BP (F-43m) with C on 1.56% of the P sites (6.7×10²⁰ cm⁻³), periodic array of neutral dopants, at the undoped r2SCAN lattice, no spin-orbit coupling
functional: LAK on r2SCAN geometries
remark: the same calculation in HSE06 missed its lab check
m*h,opt: 0.402 mₑ
unscreened plasma frequency: 1.51 eV